{"compound": "ZrCuSn2", "space_group": "P4/nmm", "method": "DFT-r2SCAN", "shear modulus [GPa]": 48, "Young's modulus [GPa]": 123}
{"compound": "Cs₄AuCl₃", "space_group": "P4/mmm, #123", "method": "r²SCAN+rVV10", "shear modulus [GPa]": 12, "Young's modulus [GPa]": 30}
{"compound": "Bi3InSe6", "space_group": "Pm", "method": "r²SCAN+rVV10", "shear modulus [GPa]": 18, "Young's modulus [GPa]": 46}
{"compound": "MoPt₂", "space_group": "Immm, #71", "method": "DFT-r2SCAN", "shear modulus [GPa]": 146, "Young's modulus [GPa]": 377}
{"compound": "CuHgInTe₃", "space_group": "I-42d, #122", "method": "r²SCAN+rVV10", "shear modulus [GPa]": 18, "Young's modulus [GPa]": 48}
{"compound": "monoclinic Nb₆C₅", "space_group": "C2/m, #12", "method": "DFT-r2SCAN", "shear modulus [GPa]": 168, "Young's modulus [GPa]": 412}
{"compound": "YAu4Si2", "space_group": "Cmmm", "method": "DFT-r2SCAN", "shear modulus [GPa]": 32, "Young's modulus [GPa]": 88}
{"compound": "Li₂HfWO₆", "space_group": "R3, #146", "method": "DFT-r2SCAN", "shear modulus [GPa]": 87, "Young's modulus [GPa]": 213}
{"compound": "Mn₃Fe₃Ga₂", "space_group": "Pmmm, #47", "method": "DFT-r2SCAN", "shear modulus [GPa]": 64, "Young's modulus [GPa]": 163}
{"compound": "Bi7ReSb24Se48", "space_group": "Cm", "method": "r²SCAN+rVV10", "shear modulus [GPa]": 10, "Young's modulus [GPa]": 26}
{"compound": "PbCd₂Cl₆", "space_group": "P-31m, #162", "method": "DFT-r2SCAN", "shear modulus [GPa]": 12, "Young's modulus [GPa]": 32}
{"compound": "Sc₆Zr₂N", "space_group": "P-3m1, #164", "method": "DFT-r2SCAN", "shear modulus [GPa]": 40, "Young's modulus [GPa]": 102}
{"compound": "Pb₃₁VSe₃₂", "space_group": "Pm-3m, #221", "method": "DFT (LDA)", "shear modulus [GPa]": 29, "Young's modulus [GPa]": 75}
{"compound": "CaSc7Hf16N16", "space_group": "Fmmm", "method": "DFT-r2SCAN", "shear modulus [GPa]": 106, "Young's modulus [GPa]": 263}
{"compound": "MoSn₂", "space_group": "P6₂22, #180", "method": "DFT-r2SCAN", "shear modulus [GPa]": 76, "Young's modulus [GPa]": 190}
{"compound": "Zr₃₁TcN₃₂", "space_group": "Pm-3m, #221", "method": "DFT-PBEsol", "shear modulus [GPa]": 159, "Young's modulus [GPa]": 400}